Calculated properties

[LAK on r2SCAN geometries] amorphous InGaZnO4 of low density (5.24 g/cm³), O atom (bonded to 1 In, 1 Ga and 1 Zn; 2.91 Å from the defect) at interstitial H (charge -1; as H on metal; nearest metals Ga at 1.6 Å, Zn at 1.7 Å, In at 3.3 Å, Ga at 3.4 Å and In at 3.4 Å) (remark: such values missed their lab check; a learned potential made the glass; usually not the lowest form at this charge): quadrupole coupling C_Q of ¹⁷O = 3.75 MHz
[r2SCAN on r2SCAN+rVV10 geometries] surface of dried amorphous SiO2, with exposed Si atoms under strain and 1.4 free OH per square nanometre, C atom (in C4H8O; bonded to H, O and C, and to O of the surface) of reacted butanal (inserted into a surface Si-O bond), 0.69 nm⁻² coverage (remark: one small patch, and a learned potential made the glass; the surface is metastable, as it has a lower form; other products may be lower): Bader charge of C (ground state) = 1.03 e, Bader charge of C (with the core hole, counting its charge) = -0.02 e, adsorbate's gain of Bader electrons with the core hole (which overstates the charge transfer) = 0.62
[ωB97M-V//r2SCAN+rVV10] fluorine-terminated m-HfO2(-111) with a F surface density of 18.3 nm⁻², ligand transfer F* + Ga(CH3)3 → CH3* + GaF(CH3)2, which hands CH3 to a top Hf atom (originally bonded to 5 F and 3 O), cell area 1.31 nm² (remark: r2SCAN+rVV10 missed its lab check on barriers; a lower path may exist; the starting site has a lower form; the surface is metastable, as it has a lower form): activation barrier (from the adsorbed state) = 0.71 eV, transition-state energy (relative to the separated reactants) = 0.10 eV, reverse barrier (from the adsorbed products) = 0.08 eV, overall barrier (largest rise from any state to a later one, desorption included) = 1.57 eV
[RPBE] Ru (elemental ruthenium), diffusion of Ru-site Mn via Ru vacancies, path: the lowest for long-range travel (remark: a rival form or path lies close; the same calculation in PBEsol missed its lab check): lowest principal value of the saddle's elastic dipole less the ground state's orientation average (positive if it expands the crystal) = -1.7 eV, middle principal value of the saddle's elastic dipole less the ground state's orientation average (positive if it expands the crystal) = 0.0 eV, highest principal value of the saddle's elastic dipole less the ground state's orientation average (positive if it expands the crystal) = 9.1 eV
[DD-PBE0 on HSE06 geometries] Si (elemental silicon), (Al_Si + Zn_Si) complex, charge 0, spin 1/2, about Cs symmetry, nucleus: Si with 4 Si at 2.36 to 2.37 Å, 3.82 Å from the atom with the most spin, mean of 2 alike (remark: the cell is far too small for this state): net spin on the atom (in its Voronoi cell) = 0.016 electrons